| formula | space group | case | theory | interatomic distance of the most elongated Ta-Al neighbor pair at 12.5% strain in tension [Å] |
|---|---|---|---|---|
| Al3Ta | I4/mmm | D022 structure, under a constant hydrostatic tension of 2 GPa, in tension along [001], other stresses relaxed, stress and strain counted from the hydrostatic state | r2SCAN | 3.064 |